First-principles data

Ti5MoIr6 (Pm), biaxially strained by +1.5% in the (010) plane by DFT-PBEsol => distance from Mo to its farthest first-shell neighbor 3.095 Å, ε_zz (z normal to the (010) plane) -1.308 %
Fe2Co2PdNi3 (Pmm2) by PET-OMat-S (machine-learned potential) => ΔE_f -0.04 eV per atom
InGaTe2 (P-6m2) by HSE06@PBE => calculated minimum direct band gap 0.855 eV
RuCuAl2 (Cmme), uniaxial strain ε = +2.4% along [100] by DFT-r2SCAN => V/N 13.4 A^3/atom
Rh2Cu (I4/mcm) by DFT (LDA) => mean density of states in a window of roughly ±0.2 eV centred on E_F 2.207 states/eV per atom, largest on-site spin moment 0.009 μ_B
half-Heusler TiNiSi, +1.6% strain along [111], no Poisson relaxation by mBJ => calculated E_g 0.64 eV
Nb8Ni2SnSi (P422), biaxially strained by +1.5% in the (110) plane by PET-MAD-S 1.6 (machine-learned potential) => V/N 17.2 A^3/atom
GaAl2As2Sb (P3m1) by SCAN (remark: doubtful: the gap is so narrow that the bands may be crossed or inverted) => calculated E_g 0.13 eV
CdIn2Te4 (P1) by RPBE (remark: doubtful: it includes the strain energy of another functional's geometry) => relative energy vs. I-4 ordering 6.558 meV atom⁻¹
In5GaP6 (P-4m2) by DFT-PBE => V/N 25.5 A^3/atom
Nb8As3P5 (Cm), biaxially strained by +3% in the (001) plane by DFT-PBEsol => E(ε) − E(0) 26.02 meV atom⁻¹, mean biaxial stress (tension positive) 8.426 GPa
Hf3SnS8, 2D sheet by DFT-HSE06 => calculated E_g 0.97 eV
VS2, 2D sheet, uniaxially strained in-plane by -1.5%, normal to a shortest lattice vector by DFT-PBEsol => nearest-neighbor distance averaged over all atoms 2.323 Å, vertical distance between the top and bottom atoms 2.974 Å, shortest S–X distance (X in the first shell) 2.323 Å, distance from S to its farthest first-shell neighbor 2.334 Å, in-plane transverse strain 0.432 %
MgZn5S6 (Cm), under 4 GPa by GLLB-SC => calculated E_g 4.06 eV
B2NP (P-6m2) by vdW-DF2 => V/N 13.4 A^3/atom
GePb5C2 (R3m) by DFT-PBEsol => ΔE_f 0.81 eV per atom